Computed values

InGa2TeSe2 (Cm, no. 8), 2D sheet, 1 layer thick by HSE12s (remark: doubtful) => E_vac − E_VBM 5.74 eV